Computed values

r2SCAN predicts that Co6FeSi3 [P2_1/m] has a Fe 3d partial density of states at the Fermi level per eV per Fe atom of 0.072, a Co 3d partial density of states at the Fermi level per eV per Co atom of 0.22 and a Si 3p partial density of states at the Fermi level per eV per Si atom of 0.13.
r2SCAN predicts that Al7Au3Tm [R-3c] has an E_f of -0.55 eV/atom.